Simulation summary

With rev-vdW-DF2, we obtain for a (110) film of WRu2Si (about 8 Å thick (on the ordered crystal's own axes)) a computed E_gap of 0.00 eV.